First-principles data

Within HSE, interstitial Ta in α-Al2O3 (R-3c) (charge +1, spin 1, about S6 symmetry, nucleus: O with 4 Al at 1.84 to 1.98 Å, 4.29 Å from the atom with the most spin, mean of 6 alike) (remark: the sign means little, as η is near 1) is found to have a ¹⁷O C_Q of 2.21 MHz and a η_Q of 0.91.

Bi2Se3 (R-3m) (tetradymite structure) was studied in r2SCAN+rVV10, where its Se Bader charge in its SeBi_3 coordination unit equals -0.65 e, its Bi Bader charge in its BiSe_6 coordination unit equals 1.10 e and its Se Bader charge in its SeBi_6 coordination unit equals -0.89 e.

Within r2SCAN+rVV10, the ligand transfer F* + CF3COOH → CF3COO* + HF, which hands CF3COO to a top La atom (originally bonded to 9 F) on LaF3(0001) slab (1.33 nm² cell) (remark: the saddle covers only part of the step; the saddle may be that of another motion) is found to have a difference in zero-point energy between the transition state and the adsorbed state (TS minus adsorbed) of -0.04 eV and a ΔZPE‡ (separated reactants → TS) of -0.01 eV.

Within rev-vdW-DF2, an ordered monolayer of the thiol C6H5F9S (R-SH → RS* + H*, R = 1H,1H,2H,2H-perfluorohexyl, H* on a surface anion) on bare monoclinic HfO2(001) (2.53 molecules per nm², 2 per cell) (remark: not checked against measurements; the surface may rebuild to a lower form) is found to have a monolayer formation energy per molecule from the uncoated substrate and the vapor (negative values favorable) of -2.09 eV and a reaction energy per unit area relative to the uncoated surface and gas-phase molecules (negative = favorable) of -5.3 eV/nm².

Within r2SCAN+rVV10, Hf0.5Zr0.5O2 (polar orthorhombic Pca2₁) doped with Er on 6.25% of the cation sublattice and charge-balanced by vacancies on 1.56% of O sites (clamped to the polar phase's (001) plane at 0% biaxial strain, in its own lowest orientation, one quasi-random Hf15Zr15Er2O63 cell) (remark: not checked against measurements) is found to have a smallest pseudocubic lattice constant of 5.054 Å, a pseudocubic lattice parameter b_pc, with a_pc ≤ b_pc ≤ c_pc of 5.090 Å and a largest pseudocubic lattice parameter of 5.261 Å.

Within HSE06 ΔSCF on r2SCAN+rVV10 geometries, an F atom (in HF, which has no bond to the surface; bonded to H; donating an H bond to F) of reacted F2 (split into F (on Si) and HF (with H from the slab, with no bond to the surface)) on 4H-SiC(0001), with one H on each top Si atom (coverage 1.02 per nm²) (remark: not checked against measurements; other products may be lower) is found to have a ΔBE(F 1s) vs. F bonded to F in F2(g) of -5.24 eV.

the gas-phase SnCl2 + SiHCl3 silylation product complex before separation into Sn(SiCl3)Cl and HCl (singlet) was studied in PBE0-D3(BJ)//ωB97X-D3(BJ) (remark: not checked against measurements), where its enthalpy relative to the separated reactants at 298 K equals 73.2 kJ/mol.

Interstitial H paired with interstitial O in Co (Fm-3m, no. 225) (108-site supercell, 4.31 Å apart, sharing no host neighbours, H beside 6 Co, O beside 6 Co) was studied in r²SCAN, where its relaxation volume difference ΔΩ_rel (pair minus sum of isolated defects) equals 0.0 Å³, its largest displacement among the host lattice atoms equals 0.18 Å, its Bader charge on H equals -0.33 e, its nearest H–Co separation equals 1.79 Å, its Bader charge on O equals -1.16 e and its nearest O–Co separation equals 1.92 Å.